DFT results

SevenNet-l3i5+D3(BJ) (machine-learned potential) run on ScFBrI (space group R3m) finished: V/N = 22.9 A^3/atom
DFT (PBEsol) run on CoMn2Ge (space group F-43m), under biaxial strain of -2% in the (001) plane finished: lowest optical-branch frequency at the BZ center (negative for an imaginary mode) = 212.6 cm⁻¹